compound; symmetry; system; theory; result
ScTi2N3; P-3m1, no. 164; constrained to the ScHf2N3 lattice; HSE; electronic density of states near the Fermi level (within about 0.2 eV) 0.267 states/eV per atom
C12H8AgN5O3; C2; -; r²SCAN+D3(BJ)-ATM; hole effective mass (harmonic mean over directions) 4.007 m_e
PuRh3; Pm-3m; +3.6% biaxial strain in the (111) plane, other dimensions held; r²SCAN; minimum optical phonon frequency ω_min at the Γ point (imaginary modes negative) 98.91 cm^-1
CoNi4Cu3; P2/m, no. 10; (001) biaxial strain, ε = +2%; GGA-PBEsol; volume per atom 11.0 Å3/atom